Formula; Symmetry; System; Method; Remark; Result
alpha-GeSe; Pnma; Bi on Ge's site; hybrid DFT (HSE06); -; "shortest Bi–Se bond length, q = +1 2.72 Å; distance of the Bi atom from the lattice site, charge +1 0.16 Å; shortest Bi–Se bond length, q = -1 2.74 Å; distance of the Bi atom from the lattice site, charge -1 0.88 Å"
MoOCl4* dissociation to MoCl4* + O* on CH3/Mo(321) with 7.2 CH3 species/nm²; -; supercell area of 1.11 nm²; harmonic transition-state theory on optB88-vdW//rev-vdW-DF2; "the same calculation in rev-vdW-DF2 missed its lab check on clean surfaces' barriers; the barrier may be too high, as the path starts above the reactants' lowest state; the layer rearranges into a higher form than its reference, and a lower one may exist; the search may have missed a lower arrangement of the layer; any barrier to entering the layer is left out; may be too fast, as any rise to the separated fragments isn't counted"; log10 of the reactive uptake coefficient at 300 °C, excluding site blocking by the layer 0.0
breaking of the Si-O bond in a cluster model of SiO2, SiF3-OSi(OH)3, on reaction with HF2⁻ in the aqueous phase; -; 1 M etchant, no further explicit water, associative path; ωB97M-V/SMD//B3LYP-D4; "this method missed its lab check; with so few waters the separated reactants lie too high, so the etchant seems too reactive"; "electronic energy change on forming the reactant complex from the isolated reactants -51.9 kJ/mol; electronic energy of TS1 (Si–F bond formation and H transfer) relative to the separated reactants -47.6 kJ/mol; electronic energy of the first intermediate (adduct) relative to the separated reactants -84.3 kJ/mol; second-TS electronic energy referenced to the separated reactants, Si-F forms and H transfer -25.3 kJ/mol; electronic energy of the second intermediate (adduct) relative to the isolated reactants -112.0 kJ/mol; electronic energy ΔE of the third TS (rupture of the Si–O bond) measured from the isolated reactants -101.6 kJ/mol"
Mo(C6H6)2/SiH4 thermal ALD of MoSi2 on Mo/Si-terminated tetragonal MoSi2(110); -; doses: 10 Pa for 2 s then 100 Pa for 10 s, with 5 s purges; a mean-field microkinetic model on optB88-vdW//rev-vdW-DF2 (worse than guessing on published processes); "this model missed its lab check; the model has no sink for the precursor's carbon, so any that stays limits growth; no growth of MoSi2; that may be false, as this functional puts deposition too far uphill"; "net Mo growth per cycle at 100 °C 0.00 atoms/nm²; net Si growth per cycle at 100 °C 0.00 atoms/nm²"
amorphous In-Ga-Zn oxide (In:Ga:Zn = 2:1:2); -; "Ga atom (neighbours O at 1.84, 1.97, 1.99 and 2.19 Å; H at 1.56 Å; nearest metal Ga at 3.07 Å; 1.56 Å from the defect) at an O vacancy with one H 2.9 Å away (charge -1; as H on metal; the missing O was bonded to 2 Ga and 1 Zn; the metals nearest to the vacant site are In at 2.1 Å, In at 2.1 Å, Zn at 2.2 Å, Zn at 3.3 Å and Ga at 3.4 Å)"; HSE06 on r2SCAN geometries; "such values missed their lab check; a learned potential made the glass; it may ionize in a larger cell; metals trap two of the electrons, and in HSE06 such forms are almost never as stable as charge +1; includes a lasting rearrangement of the glass; the sign means little, as η is near 1"; "⁷¹Ga quadrupole coupling constant (C_Q) 19.1 MHz; ηQ 0.92"
C-type yttrium sesquioxide; -; Ge dopant on an Y site (GeY), 6-fold O-coordinated Y site, mean distance 2.28 Å, total magnetic moment 1 μB for q = -2 and 0 μB for q = -3; DFT (r2SCAN); this method missed its lab check; "charge-state transition level (3-/2-) referenced to the VBM 4.54 eV; charge-state transition level (3-/2-) under the CBM 0.13 eV"
amorphous oxide with a metal composition of In:Ga:Zn = 2:3:1; -; "O atom (bonded to 2 In and 1 Ga; 1.96 Å from the defect) at interstitial H (charge +1; as a hydroxyl; nearest metals Ga at 2.4 Å, Ga at 2.5 Å, In at 2.7 Å, Ga at 2.9 Å and Ga at 3.0 Å)"; DFT (r2SCAN); "not checked against measurements; a learned potential made the glass; without the cell's charged background, about 0.2 eV higher per unit of positive charge; with the core hole its sign may differ"; "initial-state O 1s core-level binding energy shift relative to the O average in the defect-free film 0.33 eV; defect-induced initial-state shift in the O 1s binding energy of the same atom 0.30 eV"
diamond-cubic germanium; Fd-3m; complex formed by In on a lattice site and S on a lattice site (InGe–SGe), at the measured lattice, charge 0, spin 1/2, about C3v symmetry, nucleus: Ge with 4 Ge at 2.45 to 2.46 Å, 3.92 Å from the atom with the most spin, mean of 6 alike; PBEsol on HSE06 geometries; "the cell is far too small for this state; sensitive to the k-mesh; rough, as it's sensitive to the k-mesh; the isotropic part lacks core polarization"; "isotropic ⁷³Ge hyperfine constant -18.1 MHz; uniaxial part (A∥ − A_iso)/2 of the Ge-73 hyperfine tensor -0.38 MHz"
HfO2:Ag (Pca2₁, 6.25% cation-site substitution, 4.69% of O sites vacant for charge balance); -; no applied stress, random alloy modelled by one Hf30Ag2O61 SQS, single-domain, axis convention: 1 the longest axis, 3 parallel to P on the fluorite-referenced branch; DFT-LDA; not checked against measurements; "stiffness coefficient C44 57 GPa; stiffness coefficient C55 65 GPa; stiffness coefficient C66 89 GPa"
Si(110) surface with each topmost Si atom bonded to one F atom; -; "etch step (*Si)(*SiF)SiF2 + HCl(g) → (*Si)SiClF2 + *SiHF (HCl breaking the Si-Si chain bond; once the site has reacted with 1 F2), cell area 1.25 nm²"; r2SCAN+rVV10; its k-points omit Γ, so the gap may be too wide; "theoretical E_gap (thin slab, incl. surface states, before reaction) 2.02 eV; theoretical HOMO–LUMO gap of the thin slab at the transition state, including surface states 2.00 eV; theoretical bandgap of the thin slab with surface states in the adsorbed-product configuration 2.00 eV"
exchange reaction CuCl(g) + Ga(CH3)3(g) → Cu(CH3)(g) + Ga(CH3)2Cl(g); -; -; collision-limit rate theory on ωB97M-V//ωB97X-D3(BJ); "not checked against measurements; no saddle was found, and the real rate may be far lower; the pair may be trapped as a complex"; "decadic logarithm of an upper limit on the probability that a collision results in reaction at 100 °C in the high-pressure limit -0.1; decadic logarithm of an upper limit on the probability that a collision results in reaction at 200 °C in the high-pressure limit -0.1; decadic logarithm of an upper limit on the probability that a collision results in reaction at 300 °C in the high-pressure limit -0.1; decadic logarithm of an upper limit on the probability that a collision results in reaction at 400 °C in the high-pressure limit -0.1"
romarchite (tin(II) oxide); -; complex formed by a Na dopant on a Sn site and an Y dopant on a Sn site (NaSn–YSn), charge 0, atom: Na with 4 O at 2.30 to 2.35 Å, part of the defect; r2SCAN ΔSCF; such values missed their lab check, which had only other elements; "Na 1s core-level shift with respect to Na_Sn in the -1 charge state 0.29 eV; initial-state contribution to the Na 1s core-level shift relative to substitutional Na on the Sn site in charge state -1 0.23 eV; final-state component of the Na 1s CLS (vs. Na_Sn with q = -1) 0.06 eV"
alpha-Al2O3; R-3c; C on Al's site, net spin 1 μB at charge 0 and 0 μB at charge -1; DD-r2SCAN; "it has rearranged away from the named sites; such values missed their lab check"; "structural relaxation energy of the q = 0 state from the atomic positions of the q = -1 state 2.96 eV; Huang–Rhys S of the final charge state 0 after a vertical transition at the geometry of charge state -1 51; effective phonon energy at charge 0, 0/-1 configuration coordinate 54 meV; structural relaxation energy of the q = -1 state from the atomic positions of the q = 0 state 2.81 eV; Huang–Rhys S of the final charge state -1 after a vertical transition at the geometry of charge state 0 38; effective phonon energy at charge -1, 0/-1 configuration coordinate 71 meV"
diffusion of rhenium atoms along the Σ9 coincidence-site-lattice symmetric tilt boundary (221)[1-10] in fcc iridium; -; -; DFT (r2SCAN); this method missed its lab check; "Arrhenius activation energy for diffusion along [1-10], including any point-defect formation term 3.48 eV; Arrhenius activation energy for diffusion along [11-4], including any point-defect formation term 3.48 eV"
interstitial carbon near the interface between nitrided SiO2 and 4H-SiC(11-20); -; depth 0.9 Å on the 4H-SiC side of interface 2, 1-C/2-Si bonded at q = +2, 4-fold Si bonded at q = -2; TASK; "one site in one model; the defect moves or rebonds away from this site; not converged with the cell's size; the same calculation in HSE06 missed its lab check"; "spacing of the (q/q−1) and (q+1/q) charge transition levels, U_eff = ε(q/q−1) − ε(q+1/q), at q = 0 1.30 eV; spacing of the (q/q−1) and (q+1/q) charge transition levels, U_eff = ε(q/q−1) − ε(q+1/q), at q = -1 -0.61 eV"
a-InZnO (In:Zn = 1:5); -; "O atom (bonded to 4 Zn; 3.91 Å from the defect) at interstitial H (charge +1; as a hydroxyl; nearest metals Zn at 2.2 Å, Zn at 2.4 Å, Zn at 2.4 Å, Zn at 2.7 Å and In at 2.7 Å)"; LAK on r2SCAN geometries; "such values missed their lab check; a learned potential made the glass; includes a lasting rearrangement of the glass"; C_Q (e²qQ/h) of ¹⁷O 2.64 MHz
perovskite BaTiO3 with 1 C for Ti in 8 formula units; -; stress-free, space group R3m, pseudocubic axes a ≤ b ≤ c; DFT-LDA; "the same calculation in PBEsol on the r2SCAN+rVV10 structure missed its lab check; functionals give different forms of the perovskite cell"; "optical dielectric constant along the a axis 5.60; ε^∞_bb 5.60; ε∞ along c 5.60"
GaAlSb2; P-4m2; Bi on Al's site, an ordered alloy; r2SCAN+rVV10; -; "unpaired-electron count n_unp at a net charge of +2 0.0; unpaired-electron count n_unp at a net charge of +1 1; unpaired-electron count n_unp at a net charge of 0 0.0; local magnetic moment on the Bi atom in charge state +1, within its PAW sphere -0.03 Bohr magnetons"
amorphous HfO2/amorphous InGaZnO4 heterostructure; -; "Ga atom (bonded to 4 O at 1.82 to 1.88 Å; 2.7 Å from the defect's centre; 5.8 Å into the amorphous InGaZnO4 from the other interface) at an O vacancy (charge +2; 6.5 Å into the amorphous InGaZnO4 from the interface) in a stack"; PBEsol ΔSCF on HSE06 geometries; "atoms' shifts narrowly missed their lab check; one small model of the interface"; "Ga 2p chemical shift from the average binding energy in the bulk-like region of the amorphous InGaZnO4 in the absence of the defect 0.68 eV; Ga 2p initial-state shift with respect to the average binding energy in the interior of the amorphous InGaZnO4 without the defect 0.65 eV; Ga 2p binding energy shift arising from final-state effects, relative to the average line inside the amorphous InGaZnO4 in the absence of the defect 0.03 eV"
clean (100)-oriented TiN surface; -; "N atom (in C2H6N; bonded to 2 C, and to Ti of the surface) of the adsorbed product of the step Sn(NMe2)4 → Sn(NMe2)3* + NMe2*, adsorbate coverage of 0.86 per nm²"; PBEsol ΔSCF on r2SCAN+rVV10 geometries; "its lab check passed, but had no case like this; the product may have lower forms; the hole is probably overscreened in this small cell"; "BE(N 1s) relative to the Fermi edge with single-line experimental calibration 398.03 eV; XPS chemical shift of N 1s from the substrate component 0.59 eV"
*MoCl5 + *SiI3 → *MoCl4 + *SiClI3 on Si-terminated Mo5Si3(110); -; -; harmonic transition-state theory on rev-vdW-DF2; "this method missed its lab check on barriers; a bond is so stretched that an adsorbate may be little more than its pieces; the saddle has no imaginary mode on a rigid slab; further bonds break past the saddle"; 300 °C reverse rate constant per site at unit coverages, log10(k/s⁻¹) -3.7
isolated slab with 6 metal-atom layers built from bulk ferroelectric Pca21 ZrO2 in the (100) orientation; -; polar axis [001], bare (1×2) slab, 1 Ca on Zr sites and 1 oxygen vacancy per 51 Å², dopants in the 2nd cation layer; one-shot HSE06 on r2SCAN+rVV10 orbitals and geometries; not checked against measurements; ΔE_sol per Ca, B1 CaO → m-ZrO2 0.451 eV per Ca
Ti dissolved interstitially in a-SiCN:H with 39% H; -; +2 charge state, Fermi level at the middle of the gap, averaged over supercells using the most stable site in each; DFT (r2SCAN); "not checked against measurements; the glass is a bond-switching model; the glass settled further in some cells"; "formation energy in the Ti-rich limit (bulk Ti reference) 2.08 eV; solution energy relative to a free titanium atom -2.57 eV"
gaseous BH3(AsH3); -; name: (arsine)trihydridoboron; binary-encounter-Bethe (BEB) theory on Hartree-Fock orbitals with an ωB97M-V threshold; this method missed its lab check; maximum total electron-impact ionization cross section 8.13 Å²
W/Ti(0001) (single adatom, 1.5% biaxial tensile strain); -; -; DFT (PBEsol); functionals disagree on its spin; ΔE for adatom–surface atom exchange -1.463 eV
solid Fe2(C2H4OSe2)(CO)6 (C2H4OSe2 has SMILES [Se-]COC[Se-]); -; molecular crystal, space group P21, 2 formula units per primitive cell, an ordered model of a disordered crystal; rev-vdW-DF2; -; smallest intermolecular Fe–O separation 3.82 Å
bare Cu(100); -; ordered monolayer of the phosphonic acid C11H23O3P (R-PO(OH)2 → RPO3H* + ½ H2, R = undec-10-enyl), 3.94 molecules per nm², 1 per cell; rev-vdW-DF2; "this kind of calculation missed its lab check; such tilts were far too large"; tail-group tilt (from surface normal) 46 deg
aqueous cleavage of the Si-O bond of Si(CH3)2-O in the ring Si(CH3)2O(SiH2O) (a cluster model of a low-k organosilicate) by water (helped by H3PO4); -; plus 3 explicit H2O, etchant conc. 1 M, proceeding associatively; ωB97M-V/C-PCM//B3LYP-D4; this method missed its lab check; "effective activation Gibbs energy at 25 °C (maximum rise above the lowest preceding minimum, reactants included) 56.2 kJ/mol; log10 of the per-bond transition state theory rate in s⁻¹ at 25 °C in 1 M etchant 2.9"
RuTi; Pm-3m; vacancy-mediated migration of Os, at a Ru lattice site with a paired Ru vacancy, rich limits bounded by the pure elements or by spontaneously forming vacancies, no competing compounds included; PBEsol on r2SCAN geometries; "the same calculation in r2SCAN missed its lab check; diffusion in real samples may be far faster"; "diffusion activation energy at the equilibrium vacancy concentration under Ru-rich conditions 7.73 eV; diffusion activation energy at the equilibrium vacancy concentration under Ti-rich conditions 6.22 eV"
wurtzite GaN; P63mc; Fe on Ga's site next to interstitial N, charge 0, spin 2, about Cs symmetry, nucleus: Ga with 4 N at 1.86 to 1.92 Å, 3.49 Å from the atom with the most spin; r2SCAN on HSE06 geometries; -; "⁶⁹Ga quadrupolar coupling constant CQ 26.3 MHz; atomic spin population (Voronoi partitioning) -0.002 electrons"
monoclinic hafnium(IV) oxide; -; Ta at an interstitial site (Ta_{i}), lowest formation energy configuration for each q; hybrid DFT (HSE06); not checked against measurements; "relaxation volume in charge state -1 with the Fermi level at the valence band maximum 14.1 Å3; defect relaxation volume in charge state -1 at EF = E_CBM 14.0 Å3; strain derivative of the defect formation energy, dE_f/dε, for biaxial tension in the (001) plane, q = -1, EF at the VBM -326 meV/%; slope of defect formation energy vs. tensile strain, uniaxial stress along [100], charge -1, Fermi level at the valence band edge -180 meV/%"
beta-Si3N4; P63/m; Nb on Si's site, charge 0, spin 1/2, about Cs symmetry, nucleus: N with 2 Si at 1.69 to 1.70 Å and 1 Nb at 1.95 Å, 1.95 Å from the atom with the most spin; hybrid DFT (HSE06); -; "smallest-magnitude principal value of the ¹⁴N hyperfine tensor -2.17 MHz; ¹⁴N principal hyperfine coupling constant (middle by magnitude) -5.23 MHz; largest-magnitude principal value of the ¹⁴N hyperfine tensor -6.62 MHz; core-polarization correction to the ¹⁴N Fermi-contact hyperfine coupling 0.07 MHz"